Calculated properties

r²SCAN gives a-Al0.8Hf0.2O1.6 deposited on 1L WS2 (remark: a learned potential made the glass; this method failed its lab check) an insulator density of 4.668 g/cm3 and a high-frequency dielectric constant of the insulator of 3.088. r2SCAN+U gives La2MgMnO6 (space group R-3, no. 148) (T/K = 300) a 50% quantile of the κL-weighted phonon frequency distribution of 92 cm^-1 and a 90% quantile of the κL-weighted phonon frequency distribution of 406 cm^-1. r2SCAN+rVV10 predicts that Rb2HgNbBr6 (space group R-3m, no. 166) has a VBM offset between the two spin channels of 1.02 eV and an energy separation between the spin-up and spin-down conduction band minima of 0.44 eV. r2SCAN+SOC predicts that Co6NiRh (space group Amm2) has a magnetocrystalline anisotropy constant of 0.091 MJ/m³ and an E_MCA of 0.0073 meV per magnetic atom. r2SCAN with HSE06 band edges gives vanadium at the Y position in YB3O6 (space group Ibam, no. 72) an E(2+/+) - E_VBM of 0.38 eV, an E_CBM - E(2+/+) of 6.55 eV, an E(+/0) - E_VBM of 1.47 eV, a donor ionization energy (+/0) of 5.46 eV, an acceptor ionization energy (0/-) of 3.61 eV and an E_CBM - E(0/-) of 3.32 eV. r2SCAN+rVV10 gives the 193Ir nuclear gamma resonance (NGR) spectrum of IrPCl2 (space group P3m1, no. 156) a quadrupolar splitting for Ir of -0.86 mm/s, an EFG Vzz (Ir) of -5.57 ×10²¹ V/m² and an Ir-site field-gradient asymmetry parameter of 0.00. r2SCAN+rVV10 predicts that KOsBr6 (space group R-3m) has an EFG Vzz (Os) of 2.99 ×10²¹ V/m² and an Os-site field-gradient asymmetry parameter of 0.00. r2SCAN+SOC predicts that Co3Rh (space group P63/mmc, no. 194) has a magnetocrystalline anisotropy constant of 0.24 MJ/m³, an E_MCA of 0.023 meV per magnetic atom, an anisotropy field Ba of 0.37 T, a dimensionless magnetic hardness (κ) of 0.34 and an upper limit of the energy product of 369 kJ/m³.